Compound, System, Theory, Remark, log10(k/s⁻¹) from the adsorbed state at 250 °C
amorphous SiO2 surface bearing 4.1 OH groups per nm², "reaction O-H* + Hf(MeCp)2Me(OMe) → O-Hf(MeCp)2Me* + MeOH (Hf(MeCp)2Me(OMe) = methoxo(methyl)bis(methylcyclopentadienyl)hafnium) at a full inhibitor layer of trimethoxy(propyl)silane (bound by Si(nPr)(OMe)3 + H* → SiC5H13O2* + CH4O; 2.8 per nm²), 1.45 nm² supercell, gas pressure 10 Pa", transition-state theory on optB88-vdW//r2SCAN+rVV10, "not checked against measurements; from a constrained structure, not a true saddle; one patch of a glass that a learned potential made; the slab has a lower form; with estimated vibrations", -32.6